At the r²SCAN level, rhombohedral scandium(III) telluride [R-3] shows a formation energy of -1.46 eV/atom.

According to r²SCAN+rVV10, In on the Ge site (site 2 of 2) in monoclinic Ge2Sb4S3Te5 [Cm] (substituted fraction x = 1/6) has an energy of substitution of -0.62 eV.

At the MACE-MPA-0 (machine-learned potential) level, Mo3CrC4 [Imm2] shows a cell volume per atom of 9.9 Å3/atom.

According to r²SCAN+SOC, hexagonal Hf3Cu2Zn3 [P-62m] has a density of states N(E) averaged over approximately EF ± 0.4 eV of 0.738 states/eV per atom.

According to v2-sregTM, tetragonal TiNbMoAl [P4mm] has a density of states N(E) averaged over approximately EF ± 0.2 eV of 0.491 states/eV per atom and a mean magnitude of the group velocity on the Fermi surface of 2.861 10⁵ m/s.

According to SCAN+rVV10, the (010) surface of Mg6S5Se [C2/m] (5.5 Å film) has an EA of 3.70 eV.

At the GGA-PBEsol level, a (001)-oriented film of BaMg2Au (~13 Å thick, indexed on the ordered crystal's axes, outermost Mg replaced by Cd) shows an average nearest-neighbor distance ⟨dNN⟩ of 2.915 Å, a geometric thickness (center to center of the outermost atoms) of 11.17 Å and a nearest-neighbour distance from a substitution site to the rest of the slab of 2.841 Å.

According to r²SCAN+rVV10, Ni on the vanadium site in tetragonal VTaO4 [I-4m2] (substituted fraction x = 1/5) has an energy of substitution of 3.18 eV.

According to GGA-PBEsol, Ti on the Mo site in hexagonal VMo2CrN4 [P-6m2] (substituted fraction x = 1/8) has an energy of substitution of -2.24 eV.

At the GGA-PBEsol level, Mg6Zr3Sc5 [Amm2] shows a cell volume per atom of 22.6 Å3/atom.

According to B3LYP, Cl on the O site in rhombohedral Cs3MoO3F3 [R3] (substituted fraction x = 1/9) has a calculated ε(lowest unoccupied) − ε(highest occupied) of 2.965 eV and a net magnetic moment of the simulation cell (spin only) of 1 μ_B.

According to r²SCAN+D4+SOC, a neutral S vacancy (site 2 of 5) in monoclinic Cd8S5Te3 [Cm] (32-atom cell, chemical potentials of the pure elements) (remark: doubtful: it includes the strain energy of another functional's geometry) has a defect formation enthalpy ΔHf of 3.28 eV.

At the DFT-LDA level, cubic RhInBi [F-43m] shows a density of states N(E) averaged over approximately EF ± 0.2 eV of 0.449 states/eV per atom and a mean magnitude of the group velocity on the Fermi surface of 7.240 10⁵ m/s.

According to r²SCAN, a 2D sheet of Ga4TeSeS2 has a unit cell dimension a of 3.770 Å, a lattice parameter b of 6.486 Å and a geometric thickness (center to center of the outermost atoms) of 5.016 Å.

According to GFN1-xTB (tight binding), Ag on the Ti site in anti-CdI2-type dititanium oxide (substituted fraction x = 1/18) has a density of states N(E) averaged over approximately EF ± 0.4 eV of 2.551 states/eV per atom.

According to DFT-LDA, a sheet of InS [R-3m] (1 layer) has an EA of 4.91 eV.

At the r²SCAN level, hexagonal Ru3Rh [P-6m2] shows a unit cell dimension a of 2.706 Å and a c of 25.64 Å.

At the BEEF-vdW level, a neutral Ag vacancy in AgCu7 [Cmmm] (32-atom cell) shows a density of states N(E) averaged over approximately EF ± 0.4 eV of 0.294 states/eV per atom.

At the AM05 level, the monoclinic AgZnGaTe3(010) surface [Cm] (film 10.8 angstroms in thickness) (remark: doubtful: it includes the strain energy of another functional's geometry) shows a surface energy σ of 0.26 J m⁻².

At the PET-OMat-S (machine-learned potential) level, tetragonal MgLa12In3 [P4/mmm] shows a formation energy of -0.23 eV/atom.

At the HSE level, Al on the Ge site in cubic BaAuGe [P2_13] (substituted fraction x = 1/8) shows an energy of substitution of 0.08 eV.

According to HISS, the (11-20) surface of Ba6Pd2Zn [P-31m] (11.8 Å film) has a work function of 2.24 eV.

At the r²SCAN level, a neutral Al vacancy in orthorhombic La3TiAl2O9 [Cmmm] (supercell size: 30 atoms) shows a density of states N(E) averaged over approximately EF ± 0.4 eV of 0.074 states/eV per atom, a spin polarization around the Fermi energy of -28.21 %, a net magnetic moment of the simulation cell (spin only) of 1 μ_B and a largest local spin magnetic moment μ_spin of 0.578 μ_B.

According to HSE, the monoclinic FrAlPo2(001) surface [C2/c] (film 12.3 angstroms in thickness) has a calculated energy band gap of 2.34 eV.